Calculated properties

Formula	System	Theory	Remark	Result
hydroxylated monoclinic HfO2(-111), with 2.3 terminal OH and 2.3 bridging OH per nm², then modified (added HCl: 6.1 per nm²)	recoil ejection of HCl from the surface, kick along the outward normal to the group HCl as a whole, which has no covalent bonds to the surface and whose Cl is outermost, 1.31 nm² cell at 0 K	r2SCAN	not checked against measurements	frozen-atom removal energy (to take neutral HCl far away with every atom frozen) 0.38 eV
Si(110), with one H on each top Si atom, then modified (added HF: 2.4 per nm²)	recoil ejection of SiF3 from the surface, kick along the outward normal to the group SiF3 as a whole, which has 1 Si-Si bond to the surface and whose Si lies 0.95 Å below the highest atom, 1.25 nm² cell at 0 K	PBEsol on r2SCAN geometries	the same calculation in r2SCAN missed its lab check on differences between elements' cohesive energies	frozen-atom removal energy (to take neutral SiF3 far away with every atom frozen) 3.20 eV
H-modified Mo(110) (10.7 H nm⁻² added to the bare surface)	recoil ejection of Mo from the surface, kick along the outward normal to the Mo atom, which has 10 Mo-Mo and 3 Mo-H bonds to the surface and lies 1.06 Å below the highest atom, 0.84 nm² cell at 0 K	RPBE on r2SCAN geometries	the same calculation in r2SCAN missed its lab check on differences between elements' cohesive energies	frozen-atom removal energy (to take neutral Mo far away with every atom frozen) 7.64 eV
initially bare Al(100), then modified (added Cl: 18.9 per nm²)	recoil ejection of AlCl2 from the surface, kick along the outward normal to the group AlCl2 as a whole, which has 2 Al-Cl bonds to the surface and whose Al lies 1.30 Å below the highest atom, 1.27 nm² cell at 0 K	r2SCAN+rVV10 on r2SCAN geometries	the same calculation in r2SCAN missed its lab check on differences between elements' cohesive energies	frozen-atom removal energy (to take neutral AlCl2 far away with every atom frozen) 2.78 eV
clean Ge(100)-p(2×2) buckled-dimer surface after addition of 7.8 F atoms per nm²	recoil ejection of F from the surface, kick along the outward normal to the F atom, which has 1 F-Ge bond to the surface and is outermost, 1.28 nm² cell at 0 K	RPBE on r2SCAN geometries	the same calculation in r2SCAN missed its lab check on differences between elements' cohesive energies	frozen-atom removal energy (to take neutral F far away with every atom frozen) 4.68 eV
S-modified Cu(110) (1.4 S nm⁻² added to the bare surface)	recoil ejection of S from the surface, kick along the outward normal to the S atom, which has 5 S-Cu bonds to the surface and is outermost, 0.72 nm² cell at 0 K	r2SCAN+rVV10 on r2SCAN geometries	the same calculation in r2SCAN missed its lab check on differences between elements' cohesive energies	frozen-atom removal energy (to take neutral S far away with every atom frozen) 5.42 eV
rearranged amorphous Al$_2$O$_3$ with F	recoil ejection of AlF2 from the surface, kick along the outward normal to the group AlF2 as a whole with ligands that it shared with its neighbours, which has 4 Al-O and 2 F-Al bonds to the surface and whose Al lies 2.99 Å below the highest atom, 1.11 nm² cell at 0 K	HSE06 on r2SCAN geometries	not checked against measurements; a learned potential made the glass	frozen-atom removal energy (to take neutral AlF2 far away with every atom frozen) 13.00 eV
H-modified W(110) (10.6 H nm⁻² added to the bare surface)	recoil ejection of W from the surface, kick along the outward normal to the W atom, which has 10 W-W and 3 W-H bonds to the surface and lies 1.06 Å below the highest atom, 0.85 nm² cell at 0 K	r2SCAN+rVV10 on r2SCAN geometries	the same calculation in r2SCAN missed its lab check on differences between elements' cohesive energies; the free atom's calculated spin isn't the real one's	frozen-atom removal energy (to take neutral W far away with every atom frozen) 10.67 eV
initially clean amorphous InGaZnO$_4$ in which O is replaced by 2 F, 0.9 per square nanometre	recoil ejection of GaF from the surface, kick along the outward normal to the group GaF as a whole with ligands that it shared with its neighbours, which has 3 Ga-O, 1 Ga-F and 1 F-In bonds to the surface and whose Ga lies 1.48 Å below the highest atom, 1.16 nm² cell at 0 K	RPBE on r2SCAN geometries	not checked against measurements; a learned potential made the glass	frozen-atom removal energy (to take neutral GaF far away with every atom frozen) 6.97 eV